Simulation summary

[PET-MAD (a learned potential)] monolayer Pt/Ir(111) surface with oxygen adsorbed from 1000 L of O₂ at 450 K: adsorption energy of the last O atoms = -1.02 eV, mean O adsorption energy = -1.41 eV
[BEEF-vdW (VASP)] oxygen on W(110), after 3 L of O2 at 300 K: adsorption energy of the last O atoms = -3.60 eV, mean O adsorption energy = -3.88 eV
[r2SCAN (VASP)] oxygen on Co(0001), after 50 L of O2 at 300 K: adsorption energy of the last O atoms = -2.35 eV, mean O adsorption energy = -2.59 eV
[BEEF-vdW (VASP)] O/Ru(0001) after exposure to 2 L of O₂ at 200 K: adsorption energy of the last O atoms = -2.12 eV, mean O adsorption energy = -2.35 eV
[BEEF-vdW (VASP)] O/Rh(111) after exposure to 4.6 L of O₂ at 450 K: adsorption energy of the last O atoms = -1.69 eV, mean O adsorption energy = -1.71 eV
[the mean of r2SCAN and BEEF-vdW] monolayer Pt/Ru(0001) surface with oxygen adsorbed from 1 L of O₂ at 700 K: adsorption energy of the last O atoms = -0.37 eV, mean O adsorption energy = -0.31 eV